* Mo(110) with half a monolayer of O adsorbed at three-fold hollows in a (2×1) pattern, surface Mo atom (bonded to O and 10 Mo, and to O and C of the adsorbate; 1.1 Å below the adsorbate-free surface's top heavy atom) beside reacted tricarbonyl(2,3-dimethylbutadiene)ruthenium (split into C8H10O2Ru (on Mo and O) and CO (on Mo)), adsorbate coverage of 0.89 per nm²: PBEsol ΔSCF on r2SCAN+rVV10 geometries (remark: its lab check passed, but had no case like this; other products may be lower) Mo 3d5/2 core-level binding energy (CLBE, Fermi-level reference, aligned to one measured peak) 228.19 eV, Mo 3d5/2 relative binding energy (substrate line set to zero) 0.29 eV